First-principles data

With PET-OMat-S (machine-learned potential), we obtain for NbTi$_{3}$ZrN$_{5}$ (I4mm) ((001) biaxial strain, ε = +3%) an energy relative to the unstrained cell of 30.52 meV/atom and a mean in-plane stress, positive in tension of 14.56 GPa.
Calculations on GeSi$_{7}$C$_{8}$ (P3m1) (-1.5% uniaxial strain parallel to [0001]) with PET-OMAD-S (machine-learned potential) yield an energy relative to the unstrained cell of 3.762 meV/atom and a uniaxial stress, positive in tension of -7.660 GPa.
With PBEsol, we obtain for calcium chloride (Fm-3m) (+3.38% shear deformation between [110] and [001]) an energy relative to the unstrained cell of 0.591 meV/atom and a shear stress of 0.230 GPa.
With PBE, we obtain for zinc-blende indium phosphide (F-43m) (+2.4% shear deformation between [110] and [001]) an energy relative to the unstrained cell of 1.978 meV/atom and a shear stress of 1.000 GPa.
With PET-OMat-S (machine-learned potential), we obtain for CuAl (R-3m) (uniaxially strained by +2.4% along [0001], zero transverse strain) an energy relative to the unstrained cell of 5.923 meV/atom and a uniaxial stress, positive in tension of 5.535 GPa.
Calculations on SnPb$_{6}$Se$_{7}$ (I4/mmm) (+2% uniaxial strain parallel to [001]) with MACE-MPA-0 (machine-learned potential) yield an energy relative to the unstrained cell of 3.228 meV/atom and a uniaxial stress, positive in tension of 1.663 GPa.
Calculations on zirconium titanate (Pc) (+5.4% shear deformation between [001] and [010]) with SevenNet-l3i5 (machine-learned potential) yield an energy relative to the unstrained cell of 6.671 meV/atom and a shear stress of 3.469 GPa.
With MACE-MPA-0 (machine-learned potential), we obtain for RhHfGe (P-62m) (-2% uniaxial strain parallel to [0001]) an energy relative to the unstrained cell of 2.652 meV/atom and a uniaxial stress, positive in tension of -2.466 GPa.
With PBEsol, we obtain for Co2AuCu3Sn6 (P312) (+2.4% uniaxial strain along [11-20]) (remark: doubtful) an energy relative to the unstrained cell of 3.117 meV/atom.
With LDA, we obtain for Ge$_{2}$PbC$_{3}$ (P3m1) (uniaxially strained by -2.25% along [0001], zero transverse strain) an energy relative to the unstrained cell of 7.754 meV/atom and a uniaxial stress, positive in tension of -8.525 GPa.
Calculations on InAlAsSb (Pmm2) (+3% biaxial strain in the (100) plane) with PET-OMAD-S (machine-learned potential) yield an energy relative to the unstrained cell of 14.91 meV/atom and a mean in-plane stress, positive in tension of 2.711 GPa.
Calculations on Fe$_{3}$RuW$_{2}$ (Ama2) ((010) biaxial strain, ε = -0.5%) with MACE-MPA-0 (machine-learned potential) yield an energy relative to the unstrained cell of 0.836 meV/atom and a mean in-plane stress, positive in tension of -2.112 GPa.
Calculations on SnGeSe$_{2}$ (Pm) (+3.6% shear deformation between [001] and [010]) with PET-OMAD-S (machine-learned potential) yield an energy relative to the unstrained cell of 1.173 meV/atom and a shear stress of 0.408 GPa.
With MACE-MPA-0 (machine-learned potential), we obtain for beta-chromium(III) phosphate ((001) in-plane biaxial strain of +3%, no out-of-plane cell relaxation) (remark: not the ground state) an energy relative to the unstrained cell of 18.85 meV/atom and a mean in-plane stress, positive in tension of 8.700 GPa.
Calculations on HgCdS$_{2}$ (P3m1) ((10-10) biaxial strain, ε = +0.8%) with PBEsol yield an energy relative to the unstrained cell of 0.666 meV/atom and a mean in-plane stress, positive in tension of 0.626 GPa.
With r2SCAN, we obtain for diamond (carbon) ((110) biaxial strain, ε = +2%) an energy relative to the unstrained cell of 16.92 meV/atom and a mean in-plane stress, positive in tension of 23.36 GPa.
Calculations on silicon tetrabromide (P2$_{1}$/c) (-1.5% uniaxial strain parallel to [001]) with rev-vdW-DF2 yield an energy relative to the unstrained cell of 0.472 meV/atom and a uniaxial stress, positive in tension of -0.190 GPa.
With r2SCAN, we obtain for Sn$_{2}$VTaS$_{6}$TeSe (P3m1) ((0001) biaxial strain, ε = +2.4%) (remark: doubtful: it includes the strain energy of another functional's geometry) an energy relative to the unstrained cell of 21.94 meV/atom.
With PBE+D3(BJ), we obtain for NiAs-type barium oxide (P6$_{3}$/mmc) ((0001) biaxial strain, ε = +0.5%) an energy relative to the unstrained cell of 0.457 meV/atom and a mean in-plane stress, positive in tension of 0.790 GPa.
With PBE, we obtain for AlGa$_{2}$InO$_{6}$ (R3) ((0001) biaxial strain, ε = -1%) an energy relative to the unstrained cell of 3.017 meV/atom and a mean in-plane stress, positive in tension of -4.373 GPa.
Calculations on Al$_{3}$As$_{2}$Sb (P3m1) (-0.75% uniaxial strain parallel to [0001]) with PET-MAD-S 1.6 (machine-learned potential) yield an energy relative to the unstrained cell of 0.518 meV/atom and a uniaxial stress, positive in tension of -0.870 GPa.
With r2SCAN+D3(BJ), we obtain for Mg$_{3}$PAs (Pmm2) ((010) biaxial strain, ε = +3%) an energy relative to the unstrained cell of 14.17 meV/atom and a mean in-plane stress, positive in tension of 3.238 GPa.
With PET-MAD-S 1.6 (machine-learned potential), we obtain for TiHfSe$_{4}$ (Cmmm) (+1.5% uniaxial strain parallel to [100]) an energy relative to the unstrained cell of 2.412 meV/atom and a uniaxial stress, positive in tension of 2.113 GPa.
With MACE-MPA-0 (machine-learned potential), we obtain for Al$_{2}$In$_{4}$P$_{3}$Sb$_{3}$ (P3m1) (+1.5% uniaxial strain parallel to [0001]) an energy relative to the unstrained cell of 1.478 meV/atom and a uniaxial stress, positive in tension of 1.078 GPa.